Task: estimate the r²SCAN+U result for Y6V5SiO24 (#119).
Answer: ρ_calc 4.19 g cm⁻³ and ΔE vs. competing phases 33 meV atom⁻¹

Task: estimate the r²SCAN+U result for Mn2Si2O5(TeO3) (Cm).
Answer: ρ_calc 3.76 g cm⁻³ and ΔE vs. competing phases 34 meV atom⁻¹

Q: What does r2SCAN meta-GGA give for Mg2VRh4Al intermetallic (#227)?
A: The ρ_calc is 8.07 g cm⁻³, the ΔE vs. competing phases is 23 meV atom⁻¹, the E_coh is 4.88 eV per atom and the electronic density of states at the Fermi level N(E_F) is 0.21 per eV per atom.

Task: estimate the r2SCAN meta-GGA result for Sc2CBi (#166).
Answer: ρ_calc 6.84 g cm⁻³, ΔE vs. competing phases 10 meV atom⁻¹, E_coh 5.25 eV per atom and electronic density of states at the Fermi level N(E_F) 0.28 per eV per atom

Task: estimate the r²SCAN+rVV10 result for RhBi3 intermetallic (#62).
Answer: ρ_calc 11.25 g cm⁻³, ΔE vs. competing phases 41 meV atom⁻¹, E_coh 3.50 eV per atom and electronic density of states at the Fermi level N(E_F) 0.52 per eV per atom
Measurements on it find a density of 11.34 g/cm³ (powder, 293 K, annealed at 250 C, immersion in CCl4).

Task: estimate the r²SCAN+rVV10 result for KIr4Al3Ge (P4/nmm).
Answer: ρ_calc 10.58 g cm⁻³, ΔE vs. competing phases 43 meV atom⁻¹, E_coh 5.93 eV per atom and electronic density of states at the Fermi level N(E_F) 0.25 per eV per atom

Task: estimate the r²SCAN+rVV10 result for gallium(II) sulfide (#190).
Answer: ρ_calc 3.79 g cm⁻³, ΔE vs. competing phases 8 meV atom⁻¹ and E_coh 3.82 eV per atom
In experiments on GaS (hexagonal (lamellar), P63/mmc), the density is 3.86 g/cm³.

Q: What does r2SCAN meta-GGA give for hafnium aluminum silicide (HfAl2Si) (#119)?
A: The ρ_calc is 6.75 g cm⁻³, the E_coh is 4.93 eV per atom and the electronic density of states at the Fermi level N(E_F) is 0.229 per eV per atom.

Task: estimate the r²SCAN+rVV10 result for Cs3Pd4Sn2 intermetallic (#42).
Answer: ρ_calc 5.05 g cm⁻³, ΔE vs. competing phases 42 meV atom⁻¹, E_coh 3.34 eV per atom and electronic density of states at the Fermi level N(E_F) 0.55 per eV per atom

Q: What does r²SCAN+rVV10 give for half-Heusler HfPdSn?
A: The ρ_calc is 10.71 g cm⁻³, the ΔE vs. competing phases is -149 meV atom⁻¹ and the E_coh is 5.65 eV per atom.

Task: estimate the r2SCAN meta-GGA result for zinc beryllium oxide (Zn2BeO3) (#44).
Answer: ρ_calc 5.23 g cm⁻³, ΔE vs. competing phases 63 meV atom⁻¹ and E_coh 4.54 eV per atom

Task: estimate the r2SCAN meta-GGA result for MgPtSn intermetallic (#216).
Answer: ρ_calc 8.99 g cm⁻³, ΔE vs. competing phases -34 meV atom⁻¹, E_coh 4.28 eV per atom and electronic density of states at the Fermi level N(E_F) 0.41 per eV per atom